Calculated properties

| crystal | symmetry | system | method | remark | Ge–O nearest-neighbour bond length for charge +2 [Å] | displacement of Ge from the lattice site in charge state +2 [Å] | Ge–O nearest-neighbour bond length for charge 0 [Å] | displacement of Ge from the lattice site in charge state 0 [Å] | Ge–O nearest-neighbour bond length for charge -2 [Å] | displacement of Ge from the lattice site in charge state -2 [Å] |
|---|---|---|---|---|---|---|---|---|---|---|
| PbZrO3 | Pbam | Ge on Pb's site, on the 4g site with 4 O neighbours at a mean 2.50 Å | DD-RSH-CAM | this charge state isn't settled | 1.78 | 0.64 | 1.93 | 0.45 | 2.00 | 0.30 |